[r2SCAN meta-GGA] cubic TiFeAl₂ (space group F4̄3m) (remark: without LO-TO splitting): maximum zone-center phonon frequency (no LO-TO splitting) = 394 cm-1